Calculated properties

Calculations on Ag2HfI6 (R-3) (in the Na2HfI6 lattice) with r²SCAN+D3(BJ) (remark: without LO-TO splitting) yield a highest zone-center phonon of 137 cm-1.